- the reaction CH3* → CH2* + H* on Ru(0001) precovered with 6.9 CH3 per nm², 1.02 nm² cell: optB88-vdW//rev-vdW-DF2 (remark: the same calculation in rev-vdW-DF2 missed its lab check on clean surfaces' barriers) forward activation barrier from the adsorbed reactant 0.70 eV, reverse barrier referenced to the products adsorbed separately 0.27 eV, ΔETS relative to the clean surface (gas-phase reference for both) 0.50 eV
- reaction Ta((CH3)3CN)(N(CH3)2)3(NH2)* → Ta((CH3)3CN)(N(CH3)2)2(NH2)* + N(CH3)2* on N-terminated ε-TaN(10-11): RPBE//rev-vdW-DF2 forward activation barrier from the adsorbed reactant 0.63 eV